DFT results

Calculations on an O atom (bonded to 2 In and 2 Zn; 2.69 Å from the defect) at an O vacancy holding two H (charge 0; as two H on metals; the missing O was bonded to 2 Ga and 1 Zn; nearest metals Zn at 1.8 Å, Ga at 2.0 Å, Ga at 2.2 Å, In at 3.6 Å and Zn at 3.7 Å) in amorphous InGaZnO4 (cooled at 270 K/ps) with HSE06 on r2SCAN geometries (remark: such values missed their lab check; a learned potential made the glass; includes a lasting rearrangement of the glass) yield a C_Q(¹⁷O) of 1.24 MHz.

Calculations on a surface Ge atom (bonded to H and 3 Ge; 0.4 Å below the adsorbate-free surface's top heavy atom) beside reacted GeH4 (split into GeH3 (on Ge) and H (on Ge)) on bare Ge(100), with buckled dimers (p(2×2)) (coverage 0.78 per nm²) with PBEsol ΔSCF on r2SCAN+rVV10 geometries (remark: its lab check passed, but had no case like this; a 3p hole stands in for the 3d one; other products may be lower) yield a Ge 3d5/2 core ionization energy (relative to the vacuum level of the surface with no adsorbate, calibrated using one experimental peak) of 33.49 eV and a Ge 3d5/2 CLS relative to the substrate component of -0.34 eV.

Calculations on an extra K atom in porous organosilicate dielectric (SiCOH) with 2 CH3 : 3 Si (total cell charge 0, mean over cells of the lowest-energy site) with r2SCAN (remark: this method missed its lab check; the glass is a bond-switching model; charge or spin leaves the guest in some cells) yield a nearest-neighbor distance of K of 2.83 Å.

Calculations on the reaction Pt(CO)$_{2}$(g) → Pt(CO)(g) + CO(g) with PBE0-D3(BJ)//ωB97X-D3(BJ) (remark: not checked against measurements) yield a 0 K bond dissociation energy of 2.19 eV.

Calculations on the reaction C4H9S* + H2 → BuSH + H* at a full inhibitor layer of butanethiol (bound by BuSH → C4H9S* + ½ H2; 6.1 per nm²) on clean Cu(111) (1.48 nm² supercell) with r2SCAN+rVV10 yield an atoms-in-molecules (AIM) charge of the reacting S atom at the transition state of -0.34 e.

Calculations on Tl$_{5}$Sr$_{3}$ (Cmcm, #63) (structure optimized with r2SCAN, axes chosen so that c > a > b) with HSE06 yield a ballistic conductance per unit area across the (001) plane of 0.271 ×10¹⁵ S/m², a ballistic conductance per unit area across the (100) plane of 0.230 ×10¹⁵ S/m², a ballistic conductance per unit area across the (010) plane of 0.223 ×10¹⁵ S/m², a ballistic conductance per unit area across the (110) plane of 0.241 ×10¹⁵ S/m², a ballistic conductance per unit area across the (101) plane of 0.252 ×10¹⁵ S/m² and a ballistic conductance per unit area across the (011) plane of 0.254 ×10¹⁵ S/m².

Calculations on vacancy-compensated Sr-doped Pca2₁ ZrO$_{2}$, Sr on 3.12% of cation sites and vacancies on 1.56% of O sites ((111) film, ε$_{xx}$ = ε$_{yy}$ = -1%, single SQS cell (Zr$_{31}$SrO$_{63}$)) with PBEsol (remark: not checked against measurements) yield a mean static dielectric constant at fixed strain of 25.8, an out-of-plane static dielectric constant at fixed strain of 27.0, a mean optical dielectric constant of 5.45, a static dielectric tensor component ε$_{11}$ at fixed strain, with 1 along the long axis a of 22.2, an ε$_{b}$ at fixed strain (static) of 27.2 and a static dielectric constant along the polar c axis at fixed strain of 28.0.

Calculations on a Ga atom (bonded to 4 O; 3.64 Å from the defect) at an O vacancy (charge +2; the missing O was bonded to 2 In and 1 Zn; nearest metals Zn at 2.0 Å, In at 2.3 Å, In at 2.6 Å, Ga at 3.2 Å and Zn at 3.3 Å) in amorphous 3:1:2 indium-gallium-zinc oxide with r2SCAN (remark: such values missed their lab check; a learned potential made the glass) yield a NQCC C_Q for Ga-71 of -12.4 MHz and an EFG asymmetry parameter η of 0.89.

Calculations on gaseous WO2(OH)2⁻ (doublet, anion of: dihydroxodioxotungsten) with ωB97X-D3(BJ) yield a Hirshfeld charge on W of 0.56 e, a Hirshfeld charge per terminal O on the central W atom of -0.49 e, a minimum Hirshfeld charge of any OH ligand of -0.29 e, a highest Hirshfeld charge on an OH ligand of -0.28 e, a Hirshfeld atomic spin population of tungsten of 0.84 and a Hirshfeld spin population of each monatomic O ligand on the central W of 0.01.

Calculations on CH$_{3}$CHCH$_{2}$* → CH$_{2}$CHCH$_{2}$* + H* on Si-precovered Co/Si-terminated CoSi(100) (15.4 Si/nm²) (surface cell area 1.17 nm²) with harmonic transition-state theory on r2SCAN+rVV10//rev-vdW-DF2 (remark: the same calculation in rev-vdW-DF2 missed its lab check on clean surfaces' barriers; the barrier may be too high, as the path starts above the reactants' lowest state; the surface itself rearranges; the layer rearranges into a higher form than its reference, and a lower one may exist; the slab's lower magnetic state isn't used) yield a log10 of the probability of reaction per surface impingement from the gas at 300 °C of -3.2.

Calculations on the gas-phase reaction Bi(CF3)3 → Bi(CF3)2 + CF3 with a collision-limit estimate on PBE0-D3(BJ) (remark: not checked against measurements) yield a log10 of an upper bound on the high-pressure rate constant in s⁻¹ at 200 °C of -0.9, a log10 of an upper bound on the high-pressure rate constant in s⁻¹ at 300 °C of 2.7 and a log10 of an upper bound on the high-pressure rate constant in s⁻¹ at 400 °C of 5.2.

With r2SCAN + spin-orbit coupling + Boltzmann transport with a constant relaxation time, we obtain for Cu$_{4}$KSb$_{2}$ (R$\bar{3}$m, #166) (r²SCAN geometry) (remark: the same calculation in r2SCAN missed its lab check on Hall coefficients for a constant mean free path; the mean Hall coefficient's sign depends on the scattering that is assumed; so anisotropic that a polycrystal's value can lie far from the mean; numerically unsure, as it hardly conducts in one direction) an ordinary Hall coefficient for B ∥ a and ω$_{cτ}$ ≪ 1 at 295 K (R$_{H}$ < 0 for electrons) of -6.12 ×10⁻¹⁰ m³/C, an ordinary weak-field Hall coefficient at 295 K with the field along the c axis (negative for electron-like carriers) of 4.14 ×10⁻¹⁰ m³/C and an ordinary Hall effect (OHE) coefficient averaged over orientations at 295 K (weak field, negative for electrons) of -2.70 ×10⁻¹⁰ m³/C.